* Sc₂TiB₄S in P-6m2, no. 187: r2SCAN meta-GGA volume 11.1 Å³/atom
* RuZn₅ in Immm, no. 71: DFT (PBEsol) volume 13.4 Å³/atom